With r2SCAN+rVV10, we obtain for Zr3Te4 (R3m, rhombohedral) a bulk elastic modulus of 48 GPa. With r2SCAN meta-GGA, we obtain for Y4BS3 (I4/mmm, tetragonal) (spin-orbit: if heavy) a r2SCAN electron-phonon resistivity at room temperature in the lowest-resistivity direction, including any SOC correction of 23.48 uOhm cm, a resistivity along the most resistive direction divided by that along the least resistive (r²SCAN, any spin-orbit correction included) of 1.44, a r2SCAN Ziman electron-phonon resistivity at 77 K, SOC-corrected where applicable of 2.99 uOhm cm, a temperature coefficient of the phonon-limited resistivity at room temperature (r2SCAN, with any spin-orbit correction) of 0.395 % per K, an electron transport relaxation time τtr at room temperature (Drude model, r2SCAN, incl. any SOC correction) of 15.7 fs and an unscreened plasma frequency (r2SCAN, spin-orbit corrected where applicable) of 3.45 eV. Calculations on GaSe (C2/m, monoclinic) with r2SCAN+rVV10 yield a theoretical band gap of 1.70 eV. Experiment gives GaSe (phase not stated) a band gap of 2.09 eV (298 K). Calculations on Zr5ReOs4 (C2/m, monoclinic) with r2SCAN meta-GGA yield a mass density of 13.26 g/cc, an E_hull (compound itself excluded from the hull) of 1 meV/atom, a cohesive energy of 7.37 eV atom⁻¹ and a DOS(EF) of 0.24 per eV per atom.